{"formula": "[Zr(C₂O₄)(OH)₂(H₂O)₃] dissolved in water", "case": "pentagonal bipyramidal, singlet, ligand bound by 2 carboxyl O; ligand, in any protonation state: oxalate", "xc": "B3LYP-D4/C-PCM with no outer waters", "minimum Zr–O_carboxyl bond distance [Å]": 2.192, "longest Zr–O(carboxyl) bond length [Å]": 2.197, "minimum Zr–OH bond distance [Å]": 1.979, "largest Zr–O(hydroxido) bond distance [Å]": 2.023, "d_min(Zr–OH2) [Å]": 2.303, "greatest zirconium–oxygen bond length to an aqua ligand [Å]": 2.343}